Calculated properties

Calculations on LaCuO3 (Pnma) with r²SCAN yield a closest Cu–O contact distance of 1.95 Å and a closest La–O contact distance of 2.43 Å.

With r²SCAN, we obtain for LaNiSn (C2/m) a volume-specific absorption cross-section σ_abs/V of a small sphere in H₂O (400–700 nm) of 16 μm²/μm³ and a volume-specific absorption cross-section σ_abs/V of a small sphere in H₂O (700–1350 nm) of 7.2 μm²/μm³.

Calculations on manganese(II) selenate (Cmcm) with r2SCAN+U yield a manganese 3d occupation number per atom of 5.1, a normalized first moment of the occupied Mn 3d projected density of states about the VBM of -2.12 eV, a selenium 4p occupation number per atom of 1.4, a normalized first moment of the occupied Se 4p projected density of states about the VBM of -6.72 eV, an oxygen 2p occupation number per atom of 4.9 and a normalized first moment of the occupied O 2p projected density of states about the VBM of -3.67 eV.

With r2SCAN shifted to the HSE06 gap, we obtain for NaFeTiTe3 (P-1) a calculated optical absorption onset relative to Eg of 0.03 eV, a lowest photon energy with direct absorption coefficient α_dir ≥ 10 μm⁻¹ of 0.86 eV, a linear absorption coefficient (direct transitions, 589 nm) of 34 per μm and an ideal PCE at 0.5 μm absorber thickness (direct transitions only) of 23.4 %.

Calculations on Ir7Pt (Fm-3m) with r²SCAN yield an ε″ (interband, 0.5 eV) of 119, an ε″ (interband, 0.75 eV) of 73, an ε″ (interband, 1 eV) of 45, an ε″ (interband, 1.25 eV) of 40, an ε″ (interband, 1.5 eV) of 35 and an ε″ (interband, 2 eV) of 32.

With r2SCAN+U+rVV10, we obtain for Ni(NO3)2·4H2O (P-1) an oxygen 2p occupation number per atom of 4.7 and a normalized first moment of the occupied O 2p projected density of states about the VBM of -3.81 eV.

With r2SCAN+rVV10, we obtain for C13H9NO4 (P-1) a C11 of 29.9 GPa, a C12 of 12.2 GPa, a C13 of 12.1 GPa, a C22 of 18.3 GPa, a C23 of 6.4 GPa and a C33 of 40.5 GPa.

With r²SCAN, we obtain for Sr3Cu2In3 (C2/m) (remark: metallic, and in good metals electrons carry most of the heat) a K/G of 2.04, a longitudinal wave velocity of 3.32 km/s, a transverse elastic wave velocity vt of 1.81 km/s, an average sound speed v_avg of 2.02 km/s, a θ_Debye of 198 K and a theoretical minimum κL of 0.42 W m⁻¹ K⁻¹.

With r²SCAN, we obtain for Pt2CuSn (I4/mmm) an ε″ (interband, 3 eV) of 15 and an ε″ (interband, 5 eV) of 6.8.

Calculations on Rb4P2O7 (P63/mmc) with r2SCAN shifted to the HSE06 gap yield a refractive index extrapolated to infinite wavelength of 1.53, an electronic contribution to the dielectric constant of 2.33, a n at 589 nm of 1.54, a long-wavelength birefringence of 0.002, a refractive-index anisotropy at 589 nm of 0.002 and a reciprocal dispersive power of 73.

Calculations on MgHfZnSn (Pmmm) with r²SCAN yield a mean atoms-in-molecules (AIM) charge on Mg of 1.52 e, a mean atoms-in-molecules (AIM) charge on Hf of 0.80 e, a mean atoms-in-molecules (AIM) charge on Zn of -0.87 e and a mean atoms-in-molecules (AIM) charge on Sn of -1.44 e.

Calculations on Zr4MoZn3 (P4/mmm) with r²SCAN yield a shear modulus G of 45.7 GPa, a tensile modulus of 121 GPa, a Poisson's ratio ν of 0.33, a density ρ of 7.35 g cm⁻³, an inverse volume compressibility of 118 GPa and an AU of 0.31.

Calculations on CsKCd2F6 (P4/mmm) with r2SCAN with spin–orbit coupling yield a valence-band spin splitting of 0.00 meV, a k-linear spin-splitting coefficient of the valence band of 0.00 eV Å, a SOC-induced conduction-band spin splitting of 0.00 meV and a spin-splitting coefficient α for conduction electrons of 0.00 eV Å.

With r²SCAN, we obtain for MgPaSbO6 (P-31c) an E(VB) − E(VB−1) of 0.22 eV.

With r²SCAN, we obtain for La2Pd5Si2 (P4/mmm) a bulk elastic modulus of 120 GPa.

With r2SCAN+rVV10, we obtain for Rb3NaAg2Bi2 (Pm) an electron effective mass me* along the b direction of 0.19 m_e, an effective electron mass at 4° to the [101] direction of 0.20 m_e and an effective electron mass at 2° to the [10−1] direction of 0.28 m_e.